{"formula": "Ruddlesden-Popper Ba4Zr3O10", "case": "(001) film at 0% biaxial strain, space group Cmce, the ideal Ruddlesden-Popper cell's axes a ≤ b, single domain at 0 K and fixed strain", "xc": "DFT (PBEsol)", "remark": "not checked against measurements; its symmetry isn't settled", "cross-plane relative permittivity εr from the D–E chord between ±1 MV/cm": 30.2, "field-induced polarization perpendicular to the film at 1 MV/cm [μC/cm2]": 2.59, "out-of-plane energy storage density at 1 MV/cm [J/cm³]": 1.29}
{"formula": "perovskite PbTiO3", "case": "(111) film at -2% biaxial strain, space group P1, pseudocubic axes a ≤ b ≤ c, single domain at 0 K and fixed strain", "xc": "r2SCAN+rVV10 with PBEsol's Born charges and ε∞", "remark": "this method missed its lab check; functionals give different space groups; the cell is polar, so this may be a frozen ferroelectric's response; one mode may be slightly unstable", "cross-plane relative permittivity εr from the D–E chord between ±1 MV/cm": 83.2, "change in out-of-plane polarization from 0 to 1 MV/cm, for the stiffer sign of the field [μC/cm2]": 5.35, "out-of-plane energy storage density at 1 MV/cm (stiffer polarity) [J/cm³]": 2.51}